seventh intermediate in the aqueous cleavage of the Si-N bond of Si(NH2)3-N(SiH3)2 (a cluster model of silicon nitride) by HF with H3PO4, 3 further explicit waters, etchant at 1 mol/L, its parts already together, associative path; at this point: adduct
functional: ωB97M-V/SMD//B3LYP-D4
Si-N Wiberg bond order (bond to the leaving group): 0.73
intrinsic atomic orbital charge on the central Si: 1.76 e
intrinsic atomic orbital charge on the leaving N: -1.34 e
Si-O Wiberg bond order (new bond): 0.82

intermediate in the aqueous cleavage of the Si-N bond of Si(NHSiH3)2(NH2)-NH2 (a cluster model of silicon nitride) by HF with HCl, 3 further explicit waters, etchant at 1 mol/L, its parts already together, associative path; at this point: adduct
functional: ωB97M-V/SMD//B3LYP-D4
Si-N Wiberg bond order (bond to the leaving group): 0.46
intrinsic atomic orbital charge on the central Si: 1.78 e
intrinsic atomic orbital charge on the leaving N: -0.77 e
Si-F Wiberg bond order (new bond): 0.47

third intermediate in the aqueous cleavage of the Si-N bond of SiF3-N(CH3)SiH3 (a cluster model of SiCN) by acid hydrolysis with H3O⁺, 3 further explicit waters, etchant at 1 mol/L, associative path; at this point: adduct
functional: ωB97M-V/SMD//B3LYP-D4
Si-N Wiberg bond order (bond to the leaving group): 0.45
intrinsic atomic orbital charge on the central Si: 2.01 e
intrinsic atomic orbital charge on the leaving N: -0.79 e
Si-O Wiberg bond order (new bond): 0.70

first intermediate in the aqueous cleavage of the Si-N bond of Si(NHSiH3)(NH2)2-NHSiH3 (a cluster model of silicon nitride) by HF with HCl, 3 further explicit waters, etchant at 1 mol/L, its parts already together, associative path; at this point: adduct
functional: ωB97M-V/SMD//B3LYP-D4
Si-N Wiberg bond order (bond to the leaving group): 0.80
intrinsic atomic orbital charge on the central Si: 1.78 e
intrinsic atomic orbital charge on the leaving N: -1.17 e
Si-F Wiberg bond order (new bond): 0.46

the second transition state in the aqueous cleavage of the Si-N bond of Si(NH2)2-NH in the ring Si(NH2)2NH(SiH2NH)3 (a cluster model of silicon nitride) by water, 3 further explicit waters, in pure water, associative path; at this point: H transfer
functional: ωB97M-V/SMD//B3LYP-D4
Si-N Wiberg bond order (bond to the leaving group): 0.52
intrinsic atomic orbital charge on the central Si: 1.73 e
intrinsic atomic orbital charge on the leaving N: -1.04 e

the second intermediate in the aqueous cleavage of the Si-N bond of SiH(OH)2-NHSiH3 (a cluster model of silicon nitride) by water (helped by NH3), 3 further explicit waters, etchant at 1 mol/L, associative path; at this point: adduct
functional: ωB97M-V/SMD//B3LYP-D4
Si-N Wiberg bond order (bond to the leaving group): 0.31
intrinsic atomic orbital charge on the central Si: 1.61 e
intrinsic atomic orbital charge on the leaving N: -0.94 e

third transition state for Si–N bond breaking in silicon nitride wet etching by aqueous HF2⁻ (cluster model SiF3-N(SiH3)2), 4 further explicit waters, etchant at 1 mol/L, associative path; at this point: 2 H transfers
functional: ωB97M-V/SMD//B3LYP-D4
Si-N Wiberg bond order (bond to the leaving group): 0.53
intrinsic atomic orbital charge on the central Si: 1.95 e
intrinsic atomic orbital charge on the leaving N: -1.30 e

first intermediate of aqueous Si-N bond cleavage by H2O, assisted by NH3, in Si(NHSiH3)F2-NHSiH3 (silicon nitride cluster model), 3 further explicit waters, etchant at 1 mol/L, associative path; at this point: adduct
functional: ωB97M-V/SMD//B3LYP-D4
Si-N Wiberg bond order (bond to the leaving group): 0.75
intrinsic atomic orbital charge on the central Si: 1.86 e
intrinsic atomic orbital charge on the leaving N: -1.19 e
Si-O Wiberg bond order (new bond): 0.62

the first transition state in the aqueous cleavage of the Si-N bond of Si(NH2)2(OH)-N(SiH3)2 (a cluster model of silicon nitride) by HF with HCl, 3 further explicit waters, etchant at 1 mol/L, its parts already together, associative path; at this point: Si-F forms and H transfer
functional: ωB97M-V/SMD//B3LYP-D4
Si-N Wiberg bond order (bond to the leaving group): 0.76
intrinsic atomic orbital charge on the central Si: 1.79 e
intrinsic atomic orbital charge on the leaving N: -1.33 e
Si-F Wiberg bond order (forming bond): 0.16

INT2 of the aqueous Si–N bond cleavage in the Si(CH3)(NH2)2–NHSiH3 cluster (SiCN model) by HF2⁻ with NH4⁺, 3 further explicit waters, etchant at 1 mol/L, its parts already together, associative path; at this point: adduct
functional: ωB97M-V/SMD//B3LYP-D4
Si-N Wiberg bond order (bond to the leaving group): 0.82
intrinsic atomic orbital charge on the central Si: 1.72 e
intrinsic atomic orbital charge on the leaving N: -1.16 e
Si-F Wiberg bond order (new bond): 0.47

the intermediate in the aqueous cleavage of the Si-N bond of SiH(OH)2-NHSiH3 (a cluster model of silicon nitride) by OH⁻ with N(CH3)4⁺, 3 further explicit waters, etchant at 1 mol/L, its parts already together, associative path; at this point: adduct
functional: ωB97M-V/SMD//B3LYP-D4
Si-N Wiberg bond order (bond to the leaving group): 0.73
intrinsic atomic orbital charge on the central Si: 1.57 e
intrinsic atomic orbital charge on the leaving N: -1.18 e

TS3 of the acid hydrolysis of the Si-N bond in SiF3-NHSi(OH)3 (a silicon nitride cluster model) with H3O⁺ in water, 3 further explicit waters, etchant at 1 mol/L, associative path; at this point: H transfer
functional: ωB97M-V/SMD//B3LYP-D4
Si-N Wiberg bond order (bond to the leaving group): 0.62
intrinsic atomic orbital charge on the central Si: 1.99 e
intrinsic atomic orbital charge on the leaving N: -1.13 e

intermediate in the aqueous cleavage of the Si-N bond of Si(CH3)3-NHSiH3 (a cluster model of SiCN) by OH⁻ with N(CH3)4⁺, 3 further explicit waters, etchant at 1 mol/L, its parts already together, associative path; at this point: adduct
functional: ωB97M-V/SMD//B3LYP-D4
Si-N Wiberg bond order (bond to the leaving group): 0.54
intrinsic atomic orbital charge on the central Si: 1.46 e
intrinsic atomic orbital charge on the leaving N: -1.15 e
Si-O Wiberg bond order (new bond): 0.35

second TS of Si-N bond breaking in the Si₃N₄ model cluster Si(NHSiH3)(NH2)2-NHSiH3 by HF2⁻ together with NH4⁺ in aqueous solution, 3 further explicit waters, etchant at 1 mol/L, its parts already together, associative path; at this point: H transfer
functional: ωB97M-V/SMD//B3LYP-D4
Si-N Wiberg bond order (bond to the leaving group): 0.78
intrinsic atomic orbital charge on the central Si: 1.77 e
intrinsic atomic orbital charge on the leaving N: -1.17 e

fifth transition state in the aqueous cleavage of the Si-N bond of Si(CH3)(NH2)2-NHSiH3 (a cluster model of SiCN) by HF2⁻ with NH4⁺, 3 further explicit waters, etchant at 1 mol/L, its parts already together, associative path; at this point: H transfer
functional: ωB97M-V/SMD//B3LYP-D4
Si-N Wiberg bond order (bond to the leaving group): 0.41
intrinsic atomic orbital charge on the central Si: 1.74 e
intrinsic atomic orbital charge on the leaving N: -0.92 e

the third intermediate in the aqueous cleavage of the Si-N bond of SiF3-NHCH3 (a cluster model of SiCN) by water, 3 further explicit waters, in pure water, associative path; at this point: adduct
functional: ωB97M-V/SMD//B3LYP-D4
Si-N Wiberg bond order (bond to the leaving group): 0.44
intrinsic atomic orbital charge on the central Si: 2.01 e
intrinsic atomic orbital charge on the leaving N: -0.63 e
Si-O Wiberg bond order (new bond): 0.75